an O vacancy in amorphous In-Mg-Zn oxide (In:Mg:Zn = 3:1:2), mean over sites
functional: DFT-HSE06
remark: a learned potential made the glass; not checked against measurements
minimum single-hop barrier for vacancy migration, q = +2: 0.76 eV

HfZrO4 (P-1), Cu on Hf's site, an ordered alloy
functional: DD-RSH-CAM
remark: this charge state isn't settled
minimum Cu–O interatomic distance in charge state +3: 1.83 Å
Δr(Cu) from the lattice site, q = +3: 0.64 Å